Calculated properties

Al₃Ga₂In₄Sb₃As₆ in Cm | DFT-PBEsol | excess enthalpy over a mechanical mixture of P3m1 Ga₂AlSbAs₂ and P3m1 In₂AlSbAs₂ 2.174 meV per atom